DFT results

1. O-covered Ir(111) (0.25 ML, fcc sites, 2×2), Cl atom (bonded to Sn; one of 2 alike) of intact adsorbed SnCl4, coverage 0.98 per nm²: PBEsol ΔSCF on r2SCAN+rVV10 geometries (remark: not checked against measurements; at best metastable, as a reacted form is lower) BE(Cl 2p3/2) + Φ(adsorbate-free surface) − BE(Cl 2p3/2, Cl bonded to Sn in SnCl4 gas) -2.74 eV
2. Mo substituting for Ir at the Σ5 (310)[001] symmetric tilt grain boundary in IrAl with the CsCl structure, substituting for Ir 1.3 Å from the boundary plane, one solute atom per 0.85 nm²: DFT-r2SCAN (remark: not checked against measurements) segregation energy from substitutional solution in the IrAl bulk (negative when the solute is bound) 0.70 eV
3. C vacancy with added 2 H near the interface of SiO2 on the polar faces of 4H-SiC, 3.8 Å into the 4H-SiC from interface 1, the Si face, (0001), of 4H-SiC against SiO2: HISS (remark: one site in one model; the same calculation in HSE06 missed its lab check) ε(+2/+1) − E_VBM, 4H-SiC 1.72 eV, ε(+1/0) − E_VBM, 4H-SiC 1.87 eV, ε(0/-2) − E_VBM, 4H-SiC 3.41 eV
4. β-Si3N4 in P63/m, substitutional vanadium impurity at the Si site, charge -1, spin 1, about Cs symmetry, nucleus: N with 2 Si at 1.68 Å and 1 V at 1.88 Å, 1.88 Å from the atom with the most spin: r2SCAN on HSE06 geometries (remark: in a test radical the isotropic part was over 25% off the all-electron value) isotropic part of the nitrogen-14 hyperfine tensor -3.67 MHz, dipolar hyperfine coupling T of ¹⁴N (A∥ = A_iso + 2T) 0.28 MHz
5. hydroxylated β-Ga2O3(010), with 5.8 terminal OH and 5.8 bridging OH per nm², reaction O-H* + ZrCp(NMe2)3 → O-Zr(C5H5)(NMe2)2* + HNMe2 (first ligand exchange), 1.37 nm² cell: transition-state theory on HSE06-D3(BJ)//r2SCAN+rVV10 (remark: r2SCAN+rVV10 missed its lab check on barriers; a barrierless path may exist; a lower path may exist) log k (base 10, s⁻¹) referenced to the adsorbed state, T = 100 °C 9.1, log k (base 10, s⁻¹) referenced to the adsorbed state, T = 200 °C 9.6, log k (base 10, s⁻¹) referenced to the adsorbed state, T = 300 °C 10.0, log k (base 10, s⁻¹) referenced to the adsorbed state, T = 400 °C 10.2
6. rock-salt MgO with 1 B for Mg and 1 Li for Mg in 16 formula units, lowest arrangement found, stress-free, space group Cm, pseudocubic axes a ≤ b ≤ c: DFT-PBEsol (remark: the same calculation in PBEsol on the r2SCAN+rVV10 structure missed its lab check) optical dielectric constant along the a axis 3.16, electronic dielectric constant ε_∞ along b 3.16, electronic (ion-clamped) permittivity along c 3.18
7. amorphous Ga-Zn oxide (Ga:Zn = 1:5), 14 O atoms (those within 4 Å of the defect) at an O vacancy holding one H (charge -1; as H on metal; the missing O was bonded to 2 Ga and 1 Zn; nearest metals Ga at 1.4 Å, Ga at 1.6 Å, Zn at 1.7 Å, Zn at 3.2 Å and Zn at 3.3 Å): DFT-r2SCAN (remark: not checked against measurements; a learned potential made the glass; it may ionize in a larger cell; metals trap two of the electrons, and in HSE06 such forms are almost never as stable as charge +1; without the cell's charged background, about 0.2 eV higher per unit of positive charge) mean initial-state chemical shift in O 1s binding energy with respect to the same sites in the defect-free host -0.19 eV
8. a free-standing (-111) film of 6 cation layers cut from monoclinic (P21/c) Hf0.5Zr0.5O2, Hf and Zr in alternate planes, with 2 H2O taken up on each face per 44 Å² cell: r2SCAN+rVV10 (remark: not checked against measurements; sensitive to the arrangement of H) mean M–(μ_3-O) bond distance on the face with the lower vacuum energy level 2.13 Å, mean Bader (AIM) charge per O atom bonded to 3 cations at the face whose vacuum level lies lower -1.32 e, mean M–(μ_4-O) bond distance on the face with the lower vacuum energy level 2.18 Å, mean Bader (AIM) charge per O atom bonded to 4 cations at the face whose vacuum level lies lower -1.36 e, average bond length d of OH with 1 cation neighbor on the lower-vacuum-level side 2.10 Å, ⟨q_Bader⟩ for OH coordinated by 1 cation on the lower-E_vac surface -0.70 e
9. the reactant complex of the gas-phase ligand exchange Al(CH3)2Cl + SiCl(CH3)3 → Al(CH3)Cl2 + Si(CH3)4, singlet: ωB97X-D3(BJ) d(Al–C) for the bond broken by the reaction 1.95 Å, Mayer bond index of the Al-C bond that the reaction cleaves 1.09, d(Si–Cl) for the bond broken by the reaction 2.14 Å, Mayer bond index of the Si-Cl bond that the reaction cleaves 0.86, aluminum–chlorine distance for the bond that the reaction forms 2.50 Å, Al-Cl Mayer bond order (bond formed by the reaction) 0.38
10. the second intermediate in the aqueous cleavage of the Si-Ge bond of Si(OH)3-GeH3 (a cluster model of SiGe) by HF with H3O⁺, 3 further explicit waters, etchant at 1 mol/L, its parts already together, associative path; at this point: with the bond broken and a new group on the center: B3LYP-D4/C-PCM Si–Ge distance to the leaving group 4.132 Å, Si-F bond length (entering group) 1.605 Å, angle between the newly bound group and the leaving group at the reaction center 150 deg
11. hydroxylated anatase TiO2(001) slab with 4.7 terminally bound OH per nm² of surface, Ti atom (in C8H20N2Ti; bonded to 2 N, and to 2 O of the surface) of the adsorbed product of the step O-H* + O-Ti(NEt2)3* → (O)2Ti(NEt2)2* + HNEt2 (earlier: Ti(NEt2)4 binds at O-H and loses NEt2 as HNEt2), coverage 0.78 per nm²: HSE06 ΔSCF on r2SCAN+rVV10 geometries (remark: its lab check passed, but had no case like this; the real surface's full reconstruction is left out; its calibration, in a metal, may not carry over; the product may have lower forms; less sure for a transition metal in a compound) Ti 2p3/2 core ionization energy (relative to the vacuum level of the surface with no adsorbate, calibrated using one experimental peak) 461.93 eV
12. Nb(110) clean surface, reaction N2H4 → NH2* + NH2* (dissociative adsorption), 1.23 nm² cell: r2SCAN+rVV10 (remark: not checked against measurements) adsorption energy prior to reaction, negative for binding -1.72 eV, reaction energy ΔE, separated reactants → product -5.10 eV
13. gas-phase insertion TS for NiCl2 + SiHCl → Ni(SiHCl2)Cl, singlet path: ωB97X-D3(BJ) (remark: spin-contaminated) length of the breaking Ni–Cl bond 2.36 Å, Mayer bond order (MBO) of the Ni–Cl bond being broken 0.36, length of the forming Ni–Si bond 2.36 Å, Ni–Si Mayer bond order (forming bond) 0.49, length of the forming Si–Cl bond 2.09 Å, Si–Cl Mayer bond order (forming bond) 1.01
14. underdense amorphous InGaZnO4 of density 5.24 g/cm³, hydroxyl's O at interstitial H (charge +1): r2SCAN with half a core hole (remark: such values missed their lab check; a learned potential made the glass; some sites aren't minima in HSE06; some sites include a lasting rearrangement of the glass) onset energy E_onset of the O K absorption edge at 0.25 Mb (average of 36 site values, 1 eV broadening, calibrated against the measured ZnO peak) 533.73 eV, onset energy E_onset of the O K absorption edge at 0.25 Mb (smallest of 36 site values, 1 eV broadening, calibrated against the measured ZnO peak) 532.63 eV, highest O K-edge XAS onset energy among 36 sites (at a cross section of 0.25 Mb, broadened by 1 eV, aligned to the experimental ZnO peak) 534.84 eV, 1σ(E_onset) for O K-edge absorption over 36 sites 0.55 eV, mean O K-edge onset energy of the 5 sites coordinated by 1 Ga and 1 Zn (at a cross section of 0.25 Mb, 1 eV broadening, aligned to the experimental ZnO peak) 534.26 eV, 4-site average of the K-shell photoabsorption threshold E_th of O in 2-fold In coordination (0.25 Mb crossing, 1 eV smearing, calibrated to the experimental ZnO peak position) 533.06 eV
15. H out-diffusion at the Mo(100) surface, the most weakly bound atom of an adsorbed layer of 10.1 H atoms/nm² (8 per cell), with the others left on the surface, from its most stable site up to 2.15 Å deep to that on the surface, no tunneling: r2SCAN+rVV10 + harmonic transition-state theory on rescaled rev-vdW-DF2 geometries and vibrations (remark: not checked against measurements; the saddle leads to a state with another adatom moved; almost no barrier, so only a formal rate) log₁₀(k/s⁻¹) at 200 °C 13.0, log₁₀(k/s⁻¹) at 300 °C 13.1, log₁₀(k/s⁻¹) at 400 °C 13.1
16. Ga7AlAs8 in F-43m, interstitial Cr atom, an ordered alloy: DFT-r2SCAN (remark: a lower state may be missing) number of unpaired electrons (q = +1) 5, Cr site-projected magnetic moment inside the PAW augmentation sphere, defect charge +1 3.58 Bohr magnetons
17. N diffusion along the [1-100] symmetric tilt boundary with a (11-22) boundary plane in hcp Ru: DFT-r2SCAN (remark: this method missed its lab check) sum of migration energy along [1-100] and any defect formation energy 1.07 eV, sum of migration energy along [11-2-3] and any defect formation energy 0.92 eV, minimum activation energy over directions, referenced to bulk diffusion -0.09 eV, ΔQ + E_seg for the direction of lowest activation energy, with ΔQ = Q_gb − Q_bulk -0.75 eV
18. trigonal YOF, interstitial Cr atom, in the growth that favours it most, with chemical potentials relative to the elements of 0 eV for Cr: r2SCAN with HSE06 band edges (remark: a lower state may be missing; not checked against measurements) formation energy at the VBM for charge state +2 -3.62 eV, formation energy at the VBM for charge state +1 0.72 eV, formation energy at the VBM for charge state 0 6.30 eV, formation energy at the VBM for charge state -1 12.46 eV, formation energy at the VBM for charge state -2 18.73 eV, midgap formation energy 3.02 eV
19. Si0.5Ge0.5(100) (2×1) reconstruction with one F on each atom of the dimers, etch step (*Ge)2(*SiF)GeF + F2(g) → (*Ge)(*SiF)GeF2 + *GeF (F2 breaking the Ge-Ge back bond), 1.22 nm² cell: rev-vdW-DF2//r2SCAN+rVV10 (remark: not checked against measurements; one random arrangement of the alloy) pre-reaction adsorption energy, negative for a bound state -0.19 eV
20. aqueous conversion of [Cd(C2H4NO2)(OH)(H2O)4] (octahedral, singlet, ligand bound by 1 amine N) to [Cd(C2H4NO2)(OH)(H2O)2] (trigonal bipyramidal, singlet, ligand bound by 1 amine N and 1 carboxyl O), balanced by liquid water; ligand, in any protonation state: glycinate: r2SCAN-D4/SMD//B3LYP-D4 with no outer waters (remark: not checked against measurements) standard Gibbs energy change at 25 °C -19.5 kJ mol⁻¹
21. wurtzite BeO, interstitial Ti diffusion, path: the lowest for long-range travel within one plane, charge +2: DFT-HSE06 (remark: the supercell may bias an open shell's anisotropy; not checked against measurements) lowest principal component of the activation elastic dipole tensor, transition state minus the orientation average of the ground state (positive if the crystal expands) -8.0 eV, middle eigenvalue of ΔP = P_saddle − ⟨P_ground state⟩, with ⟨ ⟩ the average over orientations (positive for lattice expansion) -0.4 eV, max. principal value of the migration dipole tensor, transition state minus orientational average of the ground state (> 0 for expansion) 6.6 eV
22. bare 4H-SiC(11-20), Cl atom (bonded to Si, and to Si of the surface) of intact adsorbed SiMe3Cl, coverage 0.93 per nm²: r2SCAN ΔSCF on r2SCAN+rVV10 geometries (remark: its lab check passed, but had no case like this; at best metastable, as a reacted form is lower) Cl 2p3/2 core ionization energy (relative to the vacuum level of the surface with no adsorbate, calibrated using one experimental peak) 205.81 eV
23. AlN, pair made of a substitutional Y impurity at the Al site and a substitutional Li impurity at the Al site, charge -1, spin 1/2, about Cs symmetry, nucleus: Al with 4 N at 1.84 to 1.91 Å, 4.67 Å from the atom with the most spin, mean of 2 alike: DFT-HSE06 ²⁷Al C_Q -3.85 MHz, η_Q 0.26, Voronoi atomic spin population ρ 0.003 electrons, local p-channel spin population (PAW-sphere projection) 0.001 electrons, d-orbital spin population in the atom's PAW sphere 0.001 electrons
24. clean Cu(111) surface, band of the C-C stretch of CH bonded to two C and Ru (the lower in wavenumber of 2 such; one mode per cell) at the reacting site after the step RuCp2 → Ru(C5H5)* + C5H5*, 0.9 nm² cell: DFT-PBEsol (remark: the product may have lower forms) average length of the stretching bonds 1.435 Å